When Fe2GaO4 (Fd-3m, no. 227) is calculated with GGA-PBEsol, the density is 5.593 g/cm³, the mean distance to the nearest neighbour is 1.919 Å, the lattice constant a is 8.354 Å and the mean distance from Ga to its 4 nearest neighbours is 1.864 Å. In experiments on Fe2GaO4 (Fd-3m), a = 8.368 Å (spinel).
When Mn2Fe2Ni3Pt9 (I4/mmm, no. 139) is calculated with GGA-PBE, the density is 15.74 g/cm³, the mean distance to the nearest neighbour is 2.671 Å, the lattice constant a is 5.493 Å, the lattice constant c is 15.06 Å, the mean distance from Ni to its 12 nearest neighbours is 2.705 Å and the mean distance from Pt to its 12 nearest neighbours is 2.723 Å.
When HfZrSi2O8 (I-4m2, no. 119) is calculated with GGA-PBEsol, the density is 5.796 g/cm³, the mean distance to the nearest neighbour is 1.713 Å, the lattice constant a is 6.599 Å, the lattice constant c is 5.972 Å, the mean distance from Hf to its 8 nearest neighbours is 2.185 Å and the mean distance from Zr to its 8 nearest neighbours is 2.194 Å.
When H4MnO2BrCl (Cm, no. 8) is calculated with r²SCAN (remark: not the ground state), the density is 2.762 g/cm³, the mean distance to the nearest neighbour is 1.397 Å, the lattice constant a is 7.544 Å, the lattice constant b is 8.778 Å, the lattice constant c is 3.792 Å and the β of the conventional cell is 98.87 °.
When SiGe7 (R3, no. 146) is calculated with r²SCAN, the density is 5.379 g/cm³, the mean distance to the nearest neighbour is 2.414 Å, the lattice constant a is 9.775 Å, the lattice constant c is 6.004 Å, the mean distance from Si to its 4 nearest neighbours is 2.434 Å and the mean distance from Ge to its 4 nearest neighbours is 2.478 Å.
When HfZrTiGeO8 (I-4) is calculated with GGA-PBEsol, the density is 6.887 g/cm³, the mean distance to the nearest neighbour is 1.868 Å, the lattice constant a is 4.899 Å, the lattice constant c is 10.41 Å, the mean distance from Ti to its 4 nearest neighbours is 1.854 Å and the mean distance from Ge to its 4 nearest neighbours is 1.777 Å.
We ran GGA-PBE on spinel CdAl2S4 (Fd-3m) and found that its density is 3.513 g/cm³, its mean distance to the nearest neighbour is 2.458 Å, its lattice constant a is 10.37 Å and its mean distance from Al to its 6 nearest neighbours is 2.450 Å. In experiments on CdAl2S4 (Fd-3m), the density is 3.65 g/cm³ (spinel, high-pressure phase, made at 4.5 GPa and 400 C, X-ray density) and a = 10.24 Å (spinel, high-pressure phase made at 4.5 GPa and 400 C).
When AlGaN2 (Cm, no. 8) is calculated with GGA-PBE, the density is 4.627 g/cm³, the mean distance to the nearest neighbour is 1.917 Å, the lattice constant a is 5.493 Å, the lattice constant b is 9.510 Å, the lattice constant c is 5.140 Å and the β of the conventional cell is 90.00 °.
When HfZrTi2O8 (Pm, no. 6) is calculated with GGA-PBEsol, the density is 3.695 g/cm³, the mean distance to the nearest neighbour is 1.884 Å, the lattice constant a is 6.182 Å, the lattice constant b is 3.848 Å, the lattice constant c is 9.326 Å and the β of the conventional cell is 91.54 °.
We ran r²SCAN on CdHg4ZnSe3Te3 (Cm) and found that its density is 7.085 g/cm³, its mean distance to the nearest neighbour is 2.670 Å, its lattice constant a is 16.57 Å, its lattice constant b is 4.445 Å, its lattice constant c is 10.58 Å and its β of the conventional cell is 105.7 °.
We ran GGA-PBEsol on NaTaO3 (R3c) and found that its density is 7.039 g/cm³, its mean distance to the nearest neighbour is 2.050 Å, its lattice constant a is 5.499 Å, its lattice constant c is 13.62 Å and its mean distance from Ta to its 6 nearest neighbours is 1.982 Å. When NaTaO3 (perovskite type, Pnma) is measured, the density is 7.119 g/cm³ (X-ray cell volume).
When RbReN2F2 (C2/c, no. 15) is calculated with GGA-PBEsol, the density is 5.554 g/cm³, the mean distance to the nearest neighbour is 1.988 Å, the lattice constant a is 8.927 Å, the lattice constant b is 7.746 Å, the lattice constant c is 6.223 Å and the β of the conventional cell is 110.2 °.
We ran GGA-PBEsol on Na8IrPtO8 (P4/m, no. 83) and found that its density is 4.894 g/cm³, its mean distance to the nearest neighbour is 2.090 Å, its lattice constant a is 7.117 Å and its lattice constant c is 4.683 Å.
We ran GGA-PBEsol on In10SbP3As6 (P1, no. 1) and found that its density is 5.383 g/cm³, its mean distance to the nearest neighbour is 2.597 Å, its lattice constant a is 6.087 Å, its lattice constant b is 9.581 Å, its lattice constant c is 9.585 Å and its mean distance from P to its 4 nearest neighbours is 2.565 Å.
When Sr3CaZn2W2O12 (P1, no. 1) is calculated with LDA, the density is 6.933 g/cm³, the mean distance to the nearest neighbour is 2.032 Å, the lattice constant a is 5.506 Å, the lattice constant b is 5.548 Å, the lattice constant c is 7.788 Å and the mean distance from Sr to its 8 nearest neighbours is 2.601 Å.
When Sr4MgZnB4O12 (C2/m, no. 12) is calculated with GGA-PBE, the density is 4.326 g/cm³, the mean distance to the nearest neighbour is 1.675 Å, the lattice constant a is 11.39 Å, the lattice constant b is 5.179 Å, the lattice constant c is 9.185 Å and the β of the conventional cell is 106.9 °.
We ran GGA-PBE on Mg2SnSiP4 (I-4) and found that its density is 2.845 g/cm³, its mean distance to the nearest neighbour is 2.375 Å, its lattice constant a is 5.828 Å, its lattice constant c is 10.97 Å, its mean distance from Si to its 4 nearest neighbours is 2.268 Å and its mean distance from Sn to its 4 nearest neighbours is 2.540 Å.
When Ti5NiBSi2 (Amm2) is calculated with GGA-PBEsol, the density is 4.997 g/cm³, the mean distance to the nearest neighbour is 2.377 Å, the lattice constant a is 3.325 Å, the lattice constant b is 11.27 Å, the lattice constant c is 6.477 Å and the mean distance from Ti to its 2 nearest neighbours is 2.453 Å.
When GeO2 (P63/mmc) is calculated with GGA-PBEsol, the density is 2.779 g/cm³. In experiments on GeO2 (tetragonal, P42/mnm), the density is 6.28 g/cm³ (single crystal).
When In2Ga4PSb4As (Pm, no. 6) is calculated with GGA-PBE, the density is 5.211 g/cm³, the mean distance to the nearest neighbour is 2.585 Å, the lattice constant a is 7.569 Å, the lattice constant b is 4.359 Å, the lattice constant c is 10.64 Å and the β of the conventional cell is 90.16 °.
We ran r²SCAN+D3(BJ) on Sb3GaS4Te2 (Cm, no. 8) and found that its density is 5.209 g/cm³, its mean distance to the nearest neighbour is 2.587 Å, its lattice constant a is 18.13 Å, its lattice constant b is 3.913 Å, its lattice constant c is 7.382 Å and its β of the conventional cell is 94.95 °.
When In2Al3GaN6 (Cm, no. 8) is calculated with GGA-PBE, the density is 5.146 g/cm³, the mean distance to the nearest neighbour is 1.955 Å, the lattice constant a is 12.04 Å, the lattice constant b is 3.277 Å, the lattice constant c is 7.867 Å and the β of the conventional cell is 105.0 °.
When Be2SeS (P-4m2, no. 115) is calculated with GGA-PBE, the density is 3.358 g/cm³, the mean distance to the nearest neighbour is 2.161 Å, the mean distance from Se to its 4 nearest neighbours is 2.221 Å and the mean distance from S to its 4 nearest neighbours is 2.141 Å.
We ran GGA-PBEsol on LiMoO3 (R-3c, no. 167) and found that its density is 4.877 g/cm³, its mean distance to the nearest neighbour is 1.957 Å, its lattice constant a is 5.154 Å, its lattice constant c is 13.40 Å and its mean distance from Li to its 12 nearest neighbours is 2.657 Å.